First-principles data

wurtzite ZnO (space group P6_3mc), S(O)–Cu(Zn) center, charge 0, spin 1/2, about Cs symmetry | PBEsol on HSE06 geometries | net unpaired spin on all copper atoms combined 0.50 electrons | net unpaired spin on all oxygen atoms combined 0.27 electrons | net unpaired spin on all sulfur atoms combined 0.17 electrons | net unpaired spin on all zinc atoms combined 0.05 electrons